Simulation summary

harmonic transition-state theory on RPBE//rev-vdW-DF2 gives the reaction NH3* → NH2* + H* on Mo(110) precovered with 1.7 PhEt per nm² (1.75 nm² cell, PhEt: ethylbenzene) (remark: the search may have missed a lower arrangement of the layer; any barrier to entering the layer is left out) a log10 of the reactive sticking coefficient at 300 °C, neglecting site blocking by the layer of -6.6.

r²SCAN+rVV10 on r²SCAN geometries gives the recoil ejection of C from the surface of clean TiC(100) surface (outermost C atom with 5 C-Ti bonds to the surface, recoil along the outward surface normal, 0.75 nm² cell, 0 K) (remark: not checked against measurements) an unrelaxed removal energy of neutral C (all atoms fixed) of 9.14 eV.

PBEsol predicts that the band of the Si-N stretch of NH2 bonded to Si (mixed with the motion of the slab's own bonds; one mode per cell) at the reacting site after the step N-H* + MoO2Cl2 → N-MoO2Cl* + HCl on Si(100)-(2×1) with coadsorbed NH₂ and H (one pair per dimer, all NH₂ along one edge of the dimer row) (slab model with a cell area of 1.2 nm²) (remark: the product may have lower forms) has a d_avg of the bonds involved in the stretching mode of 1.775 Å.

transition-state theory on r²SCAN+rVV10 gives the reaction Ru(tmm)(CO)3 → Ru(tmm)(CO)2* + CO (Ru(tmm)(CO)3 = tricarbonyl(trimethylenemethane)ruthenium) at a full inhibitor layer of (dimethylamino)trimethylsilane (bound by SiMe3(NMe2) + H* → SiC3H9* + C2H7N; 2.8 per nm²) on amorphous SiO₂ with 4.1 OH/nm² (lateral cell area 1.45 nm², under 10 Pa of gas) (remark: not checked against measurements; from a constrained structure, not a true saddle; one patch of a glass that a learned potential made; the final products' energy is unknown; the slab has a lower form; with estimated vibrations) a log10(r_net / s⁻¹) per site at 150 °C, competing reactions neglected of -35.7, a log10(r_net / s⁻¹) per site at 250 °C, competing reactions neglected of -29.2 and a log10(r_net / s⁻¹) per site at 350 °C, competing reactions neglected of -24.8.

PBE0-D3(BJ) predicts that the gas-phase reaction CH2CHOH → CH2CO + H2 has an imaginary-mode wavenumber at the first-order saddle point, sign dropped of 1965 1/cm, a transition-state C–H bond length for the bond being broken of 1.34 Å, a transition-state O–H bond length for the bond being broken of 1.397 Å and a length of the forming H-H bond at the TS of 0.978 Å.

rev-vdW-DF2 predicts that SiH3Br adsorbed on Si-terminated Mo5Si3(110) has a minimum adsorbate–surface Si–Mo distance of 2.53 Å, a minimum adsorbate–surface H–Mo distance of 1.79 Å, a maximum Si–H bond distance in the adsorbate of 1.73 Å and a silicon–bromine bond length in the adsorbate of 2.27 Å.

optB88-vdW//rev-vdW-DF2 gives CH₃C(CH₂)OH adsorbed on the Rh (111) facet (remark: the same calculation in rev-vdW-DF2 missed its lab check on binding energies) a harmonic free energy of adsorption at 10 Pa and 200 °C of 0.01 eV, a harmonic free energy of adsorption at 10 Pa and 300 °C of 0.28 eV and a harmonic free energy of adsorption at 10 Pa and 400 °C of 0.56 eV.

transition-state theory on rev-vdW-DF2//r²SCAN+rVV10 predicts that dichlorobis(cyclopentadienyl)hafnium adsorbed on a full inhibitor layer of acetic acid (bound by AcOH + NH2* → C2H3O2* + NH3; 4.3 per nm²), less one molecule per cell, on amorphous Si₃N₄ surface with 4.3 NH₂ nm⁻² and 4.3 NH nm⁻² (1.16 nm² periodic slab model) (remark: not checked against measurements; one patch of a glass that a learned potential made; the slab has a lower form; with estimated vibrations) has an E_a(molecular desorption, 250 °C) in the Arrhenius rate law of 0.81 eV, a log10 of the molecular desorption rate constant in s⁻¹ at 150 °C of 7.9, a log10 of the molecular desorption rate constant in s⁻¹ at 250 °C of 9.8 and a log10 of the molecular desorption rate constant in s⁻¹ at 350 °C of 11.0.

r²SCAN predicts that a Zn atom (neighbours O at 1.97, 2.08 and 2.09 Å; H at 1.56 Å; nearest metal Ga at 2.97 Å; 1.56 Å from the defect) at interstitial H (charge -1; as H on metal; nearest metals Zn at 1.6 Å, Ga at 2.4 Å, Zn at 2.8 Å, Zn at 2.9 Å and Zn at 3.0 Å) in amorphous 1:3:6 indium-gallium-zinc oxide (remark: such values missed their lab check; a learned potential made the glass; usually not the lowest form at this charge) has a C_Q (e²qQ/h) of ⁶⁷Zn of 27.9 MHz and a η_Q of 0.80.

HISS gives interstitial H in amorphous InGaZnO4 of low density (5.53 g/cm³) (mean over sites) (remark: a learned potential made the glass; not checked against measurements; leaves out levels buried in the valence band, so may be too shallow; some of its traps are shallow in r2SCAN, and may ionise in a larger cell) a filled Kohn-Sham defect level relative to the conduction band minimum (charge -1, as a hydroxyl beside two trapped electrons) of -1.50 eV.

r²SCAN-D4/SMD//B3LYP-D4 with no outer waters and a literature proton hydration energy gives the reaction [Ti(OH)₄(H₂O)₂] + NO₃⁻ + H⁺ ⇌ [TiO(NO₃)(OH)(H₂O)₃] + H₂O in aqueous solution (ligand, in any protonation state: nitrate) (remark: not checked against measurements, and ωB97M-V/SMD's mean absolute error on binding constants is 8.1 log units) a log K_eq at 25 °C of 2.5.

harmonic transition-state theory on optB88-vdW//rev-vdW-DF2 gives iodine loss from adsorbed SiBrI (SiBrI* → SiBr* + I*) on the Si/Ti-terminated C54-TiSi₂(131) slab with bulk axes a < b < c (remark: the same calculation in rev-vdW-DF2 missed its lab check on barriers; a bond is so stretched that an adsorbate may be little more than its pieces; a lower path, on which other bonds change too, may exist; the barrier may be far too high, as the path may not begin at the reactant's lowest pose; the path may not begin at the reactant's pose) a log10 of the rate constant of the forward reaction in s⁻¹ at 200 °C of 2.0, a log10 of the rate constant of the forward reaction in s⁻¹ at 300 °C of 4.0 and a log10 of the rate constant of the forward reaction in s⁻¹ at 400 °C of 5.3.